{"formula": "rhombohedral ZnK2Cs2Sb2", "sg": "R-3m", "case": "tellurium replacing antimony, 1/8 substitution", "xc": "DFT (LDA)", "remark": "doubtful: it includes the strain energy of another functional's geometry", "substitutional energy [eV]": -0.20}
{"formula": "YScHf2P4", "sg": "P2/m", "case": "neutral Hf-on-Sc antisite, 32-atom cell, from the pure elements", "xc": "DFT (r2SCAN)", "E_form [eV]": 0.93}
{"formula": "orthorhombic CuYCaSTe2", "sg": "Cmcm", "case": "bismuth replacing tellurium, 1/12 substitution", "xc": "DFT (PBEsol)", "remark": "doubtful", "total spin magnetic moment of the cell [Bohr magnetons]": 0.064, "largest atomic spin magnetic moment [Bohr magnetons]": 0.012}
{"formula": "hexagonal Cu2Au3Zr3", "sg": "P-62m", "case": "niobium replacing zirconium, 1/9 substitution", "xc": "r2SCAN+SOC", "remark": "doubtful: it includes the strain energy of another functional's geometry", "substitutional energy [eV]": 1.21}
{"formula": "FeSi-type RuSi", "sg": "P2_13", "experiment": "a = 4.703 Å (FeSi type), density 8.25 g/cm³ (FeSi type)", "xc": "hybrid DFT (HSE06)", "lattice parameter along the a axis [angstrom]": 4.684, "mass density [g/cm^3]": 8.349, "avg. NN distance r_NN [angstrom]": 2.362, "avg. distance from Si to its 13 NNs [angstrom]": 2.699}
{"formula": "tetragonal Mo6WTa", "sg": "P4/mmm", "case": "neutral molybdenum monovacancy (site 1 of 3), 32-atom host supercell, chemical potentials taken from the elemental phases", "xc": "hybrid DFT (HSE06)", "remark": "doubtful: it includes the strain energy of another functional's geometry", "E_form [eV]": 4.86}
{"formula": "trigonal GaIn3Te2Se2", "sg": "P3m1", "case": "bismuth replacing selenium (site 4 of 4), 1/12 substitution", "xc": "HSE06+D3(BJ)", "remark": "doubtful: the moment doesn't fit the electron count, so bands are partly filled on this k-mesh", "calculated energy separation between the highest filled and lowest empty states [eV]": 0.000, "total spin magnetic moment of the cell [Bohr magnetons]": 0.591, "largest atomic spin magnetic moment [Bohr magnetons]": 0.130}
{"formula": "Hg2ZnSTe2", "sg": "I-4m2", "case": "(100) surface, 10.9 Å film", "xc": "mBEEF", "remark": "doubtful: it includes the strain energy of another functional's geometry", "E_surf [J/m²]": 0.17}
{"formula": "trigonal MnHf2Ba3O9", "sg": "P-3m1", "case": "neutral hydrogen interstitial, 30-atom host supercell, chemical potentials taken from the elemental phases", "xc": "DFT (PBEsol)", "E_form [eV]": 0.78}
{"formula": "trigonal GeTe", "sg": "P3m1", "xc": "vdW-DF-C09", "density of electronic states g(E) within roughly 0.2 eV on either side of the Fermi level [states/eV per atom]": 0.138}
{"formula": "tetragonal HfZnN2", "sg": "I-42d", "case": "(110)-oriented surface, film thickness 5.0 Å", "xc": "DFT (PBEsol)", "ionization energy [eV]": 3.85}
{"formula": "monoclinic VZrTe4", "sg": "P2/m", "case": "ultrathin sheet, 1 ML", "xc": "HSE06+D3(BJ)", "calculated E_gap [eV]": 0.00}
{"formula": "monoclinic NiRhMg2Sb2", "sg": "C2/c", "xc": "DFT (r2SCAN)", "density of electronic states g(E) within roughly 0.4 eV on either side of the Fermi level [states/eV per atom]": 0.547}
{"formula": "tetragonal CuZr4As", "sg": "P4/mcc", "case": "gold replacing copper, 1/4 substitution", "xc": "DFT (r2SCAN)", "substitutional energy [eV]": -0.99}
{"formula": "tetragonal InZn2AuLa", "sg": "I-4m2", "case": "(100)-oriented surface, film thickness 8.7 Å", "xc": "DFT (PBEsol)", "E_surf [J/m²]": 1.00}
{"formula": "BaAl2O4", "sg": "P6322", "case": "H substituting for O (5-fold site), 1 in 24", "xc": "hybrid DFT (HSE06)", "substitutional energy [eV]": 6.51}